At the r²SCAN+SOC level, a neutral Cu vacancy (8-fold site) in AgCu2Al in P4mm (32-atom cell) shows a D(E) averaged from about 0.4 eV below to about 0.4 eV above EF of 0.272 states/eV per atom.
According to r2SCAN meta-GGA, a neutral Cu-on-Co antisite in Y5Co2Cu in Fmmm (32-atom cell) has a D(E) averaged from about 0.4 eV below to about 0.4 eV above EF of 1.021 states/eV per atom.
At the HISS level, tetragonal Ca₄AgAu₃Pb₈ in I4̄2m shows a D(E) averaged from about 0.4 eV below to about 0.4 eV above EF of 0.378 states/eV per atom.
At the r2SCAN meta-GGA level, cubic Ni₇Ge in Fm3̄m shows a D(E) averaged from about 0.4 eV below to about 0.4 eV above EF of 0.939 states/eV per atom, a spin polarization near the Fermi level of -59.90 % and a maximum spin magnetic moment on a single atom of 0.783 μB.
At the r²SCAN+D3(BJ)-ATM level, a neutral S-site vacancy (v_S) (site 3 of 4) in triclinic ZrTi₂VS₈ in P1̄ (cell size N_atoms = 36) shows a D(E) averaged from about 0.4 eV below to about 0.4 eV above EF of 0.257 states/eV per atom, a spin polarization near the Fermi level of 80.08 %, a net spin magnetization integrated over the cell of 5 μB and a maximum spin magnetic moment on a single atom of 1.650 μB.
At the DFT-LDA level, Al incorporated on the Ru sublattice (Al_Ru) in L12 NbRu₃ (site fraction 1/24) shows a D(E) averaged from about 0.4 eV below to about 0.4 eV above EF of 1.056 states/eV per atom.
At the r2SCAN meta-GGA level, a neutral Al-on-Rh antisite in MgIrRhAl in F-43m (32-atom cell) shows a D(E) averaged from about 0.4 eV below to about 0.4 eV above EF of 0.217 states/eV per atom.
At the HSE06 hybrid DFT level, a neutral Al-site vacancy (V_Al) (site 2 of 3) in tetragonal RuCu₄Al₁₀ in I4/mmm (cell size N_atoms = 30) shows a D(E) averaged from about 0.4 eV below to about 0.4 eV above EF of 0.325 states/eV per atom.
At the r2SCAN meta-GGA level, Li substituting for Mg in MgHf2In3 in Cmmm (1 in 6) shows a D(E) averaged from about 0.4 eV below to about 0.4 eV above EF of 0.341 states/eV per atom.
At the DFT (PBEsol) level, a neutral Bi-site vacancy (V_Bi) (next to 2 Bi and 10 In) in orthorhombic In₁₃Bi₃ in Amm2 (cell size N_atoms = 32) shows a D(E) averaged from about 0.4 eV below to about 0.4 eV above EF of 0.470 states/eV per atom.
According to HSE06 hybrid DFT, Pd substituting for Pt (next to 12 Pt) in RhPt4 in R-3m (1 in 28) has a D(E) averaged from about 0.4 eV below to about 0.4 eV above EF of 1.169 states/eV per atom.
At the HSEsol level, a neutral Cu-on-Al antisite (Cu_Al) in tetragonal CrCuAl₂ in P4/mmm (cell size N_atoms = 32) shows a D(E) averaged from about 0.4 eV below to about 0.4 eV above EF of 0.325 states/eV per atom, a spin polarization near the Fermi level of 10.46 %, a net spin magnetization integrated over the cell of 25.78 μB and a maximum spin magnetic moment on a single atom of 3.345 μB.
At the r2SCAN meta-GGA level, Ca substituting for Pt in fluorite-type PtSn2 in Fm-3m (1 in 8) shows a D(E) averaged from about 0.4 eV below to about 0.4 eV above EF of 0.376 states/eV per atom.
At the SOGGA level, Mo incorporated on the Hf sublattice (Mo_Hf) in rhombohedral Sc₄Hf₃TaN₈ in R3̄m (site fraction 1/6) shows a D(E) averaged from about 0.4 eV below to about 0.4 eV above EF of 0.270 states/eV per atom.
According to DFT (PBEsol), a neutral Ga-on-Co antisite (Ga_Co) in trigonal Co₂Ga₂Sn in P3̄m1 (cell size N_atoms = 30) has a D(E) averaged from about 0.4 eV below to about 0.4 eV above EF of 0.533 states/eV per atom.
According to HSE06 hybrid DFT, a neutral Ag-site vacancy (V_Ag) in tetragonal NbAgIn₂ in P4/mmm (cell size N_atoms = 32) has a D(E) averaged from about 0.4 eV below to about 0.4 eV above EF of 0.255 states/eV per atom.
At the OFR2 level, Ti incorporated on the Si sublattice (Ti_Si) in trigonal TaSi₂ in P3₁12 (site fraction 1/18) shows a D(E) averaged from about 0.4 eV below to about 0.4 eV above EF of 0.331 states/eV per atom.
At the HISS level, Ni substituting for Al in C11b Cr2Al in I4/mmm (20% Ni) shows a D(E) averaged from about 0.4 eV below to about 0.4 eV above EF of 0.413 states/eV per atom.
At the optB88-vdW level, a neutral Pt-site vacancy (V_Pt) in cubic Mo₆PtGa in Pm3̄ (cell size N_atoms = 32) shows a D(E) averaged from about 0.4 eV below to about 0.4 eV above EF of 0.783 states/eV per atom.
At the r2SCAN meta-GGA level, a neutral Nb-site vacancy (V_Nb) (site 2 of 2) in orthorhombic ordered Hf₀.₅Ti₀.₅NbO₄ in Pmm2 (cell size N_atoms = 24) shows a D(E) averaged from about 0.4 eV below to about 0.4 eV above EF of 0.474 states/eV per atom.
According to DFT (PBEsol), H incorporated on the O sublattice (H_O) in pyrite IrO₂ (12.5% H-doped) has a D(E) averaged from about 0.4 eV below to about 0.4 eV above EF of 0.504 states/eV per atom.
At the HSE06+D3(BJ) level, a neutral S-site vacancy (V_S) (site 5 of 9) in trigonal ordered Hf₀.₈Zr₀.₂S₁.₈Te₀.₂ in P3m1 (cell size N_atoms = 45) shows a D(E) averaged from about 0.4 eV below to about 0.4 eV above EF of 0.239 states/eV per atom.
At the SCAN+rVV10 level, a neutral W vacancy (next to 8 Mo) in W3Mo4 in I4/mmm (35-atom cell) shows a D(E) averaged from about 0.4 eV below to about 0.4 eV above EF of 0.530 states/eV per atom.
According to HSE06 hybrid DFT, Ge substituting for Sb in LaRhNiSnSb in Cmme (1 in 6) has a D(E) averaged from about 0.4 eV below to about 0.4 eV above EF of 0.427 states/eV per atom.
According to HSE12s, Ge substituting for Cu (site 1 of 2) in Cu3AsS4 in I-42m (1 in 12) has a D(E) averaged from about 0.4 eV below to about 0.4 eV above EF of 0.084 states/eV per atom.
At the DFT (PBEsol) level, monoclinic ordered Mg₀.₂Cd₀.₂Hg₀.₆O in Cm shows a D(E) averaged from about 0.4 eV below to about 0.4 eV above EF of 0.139 states/eV per atom.
At the r2SCAN meta-GGA level, Ag incorporated on the Pt sublattice (Ag_Pt) in A15 Ti₃Pt (site fraction 1/8) shows a D(E) averaged from about 0.4 eV below to about 0.4 eV above EF of 1.161 states/eV per atom.
According to r2SCAN meta-GGA, a neutral In-site vacancy (V_In) (5-fold site) in orthorhombic SrMg₂In₆ in Immm (cell size N_atoms = 36) (remark: doubtful: a label or description may not fit the structure that was computed) has a D(E) averaged from about 0.4 eV below to about 0.4 eV above EF of 0.364 states/eV per atom.
At the DFT (PBEsol) level, a neutral Mg-on-Ru antisite (Mg_Ru) in tetragonal MgRu₂Ge₂ in P4/mbm (cell size N_atoms = 30) shows a D(E) averaged from about 0.4 eV below to about 0.4 eV above EF of 0.361 states/eV per atom.
According to r2SCAN meta-GGA, Zn incorporated on the Cu sublattice (Zn_Cu) in orthorhombic Hf₄Ir₃Cu in Pmm2 (site fraction 1/4) has a D(E) averaged from about 0.4 eV below to about 0.4 eV above EF of 0.574 states/eV per atom.
According to HSE06 hybrid DFT, Ge incorporated on the Sn sublattice (Ge_Sn) in orthorhombic LaIr₂SnSb in Cmme (site fraction 1/6) has a D(E) averaged from about 0.4 eV below to about 0.4 eV above EF of 0.399 states/eV per atom.
At the HSE06 hybrid DFT level, Au substituting for Cu in Zr3PdCu2Al3 in P-62m (1 in 12) shows a D(E) averaged from about 0.4 eV below to about 0.4 eV above EF of 0.397 states/eV per atom.